1. NbO10Ta2V [Amm2, orthorhombic], neutral v_{O} (site 4 of 6), 28-atom cell, from the pure elements: r2SCAN defect formation enthalpy ΔHf 4.82 eV
2. Cd2Ge2Sr [I4/mmm, tetragonal], neutral C_{i}, 25-atom cell, from the pure elements: r2SCAN+SOC defect formation enthalpy ΔHf 2.75 eV
3. Ag2CrO2 [P-3m1], neutral Ag-on-Cr antisite, 35-atom cell, from the pure elements: HSE06 (remark: doubtful: it includes the strain energy of another functional's geometry) defect formation enthalpy ΔHf 7.57 eV
4. Cu2Pt7 [P-31m, trigonal], neutral V_{Pt} (next to 6 Cu and 6 Pt), 27-atom cell, Pt-rich: PBEsol defect formation enthalpy ΔHf 1.39 eV
5. Al2SSe2 [Imm2], neutral Se vacancy, 45-atom cell, from the pure elements: LDA (remark: doubtful: it includes the strain energy of another functional's geometry) defect formation enthalpy ΔHf 3.68 eV
6. Co4MoTa [C2/m, monoclinic], neutral Mo_{Co} (site 1 of 3), 36-atom cell, from the pure elements: r2SCAN+rVV10 (remark: doubtful: it includes the strain energy of another functional's geometry) defect formation enthalpy ΔHf 0.47 eV
7. AlIn2Mg9 [P4/mmm, tetragonal], neutral V_{Mg} (site 1 of 4), 48-atom cell, from the pure elements: PET-OMAD-S (machine-learned potential) defect formation enthalpy ΔHf 0.69 eV
8. RhCo2Ni [P4mm], neutral Co-on-Ni antisite, 32-atom cell, from the pure elements: PBEsol defect formation enthalpy ΔHf 0.02 eV